| crystal | symmetry | method | calculated least direct gap [eV] |
|---|---|---|---|
| BiGeLaMgO6 | R3 | r2SCAN+U | 3.59 |